Simulation summary

ordered Cs0.25K0.25Na0.5Au (Pmmm), SL with (m, n) = (3, 3) | MACE-MPA-0 (machine-learned potential) | V/N: 29.2 Å³/atom